Simulation summary

compound & system & functional & length of the breaking Ir-C bond in the transition state [Å] & modulus of the imaginary harmonic frequency of the transition structure on a rigid slab [1/cm] & net Bader charge of the adsorbate at the transition state [e] & ZPE difference between transition state and initial state [eV] \\
\hline
formation of Ir(1,5-COD)* and cyclo[C(CH2)CHCHCHCH]* from Ir(cyclo[C(CH2)CHCHCHCH])(1,5-COD)* on Ir(211) & cod: 1,5-cyclooctadiene & rev-vdW-DF2 & 2.67 & 331 & -0.13 & -0.06 \\
Ir(CO)3* dissociation into Ir(CO)2* and CO* on the Al/Ir-terminated IrAl(110) surface & - & rev-vdW-DF2 & 2.55 & 70 & -1.11 & -0.01 \\